Computed values

According to HSE06, the (101) surface of Ag2GaAlSe4 (space group I-4) (ending in Ag over Se, Ag, Se and Al, from the bulk band edges) has an ionization potential (IP) of 6.0 eV. At the r2SCAN with HSE06 band edges level, N on C's site in Al4CO4 (space group Cmc21) (in the growth that favours it most) (remark: further charges may be stable) shows a formation energy at the VBM for charge state +1 of -2.46 eV and a formation energy at the VBM for charge state -1 of 7.67 eV. At the r2SCAN level, a self-trapped electron in ZnIn2SnP4 (space group I-42m) (remark: no self-trapped carrier was found) shows a self-trapping energy of 0.00 eV. At the r2SCAN with HSE06 band edges level, N on O's site in Sr2TiO3F2 (space group P4/nmm) (site 4f at 0.75 0.25 0.29) (remark: further charges may be stable) shows a ZPL (e⁻ capture at q = 0) of 2.12 eV, a lattice relaxation energy for electron capture by the 0 charge state of 1.26 eV, an average vibrational quantum for electron capture by a centre of charge 0 of 63 meV, a lower-bound Huang-Rhys factor for capture of an electron by the defect with charge 0 of 19.9, a classical nonradiative multiphonon (NMP) barrier for electron capture in charge state 0 of 0.15 eV and an emission maximum assuming radiative electron capture by a center of charge 0 of 0.86 eV.